According to r²SCAN, ordered Hf$_{0.5}$Ti$_{0.5}$C (R$\bar{3}$m, rhombohedral) has a density of 9.16 g/cm^3, a formation energy with respect to competing phases of 48 meV/atom, an energy of cohesion of 7.57 eV/atom and a density of states at the Fermi level of 0.12 per eV per atom. According to the study of adsorption in HSE06+D4 (starting from r2SCAN's structures), ZnNiTe$_3$O$_8$ (111) (C2, monoclinic) has an E$_{ads}$ of OH (HSE06+D4) of 1.571 eV.